crystal & space group & theory & remark & alloy formation enthalpy from the P63mc parent compounds ZnO and ZnS [meV atom⁻¹] \\
\hline
Zn2SO & No. 26 & r2SCAN-L & doubtful: it includes the strain energy of another functional's geometry & 61.96 \\